DFT results

monoclinic SnPtS₄ (C2/m), 2D form, 1L by PBEsol => ionisation energy 6.25 eV
alpha-cristobalite-like CO2 (P41212), (001) surface, 4.2 Å film by r2SCAN => ionisation energy 9.41 eV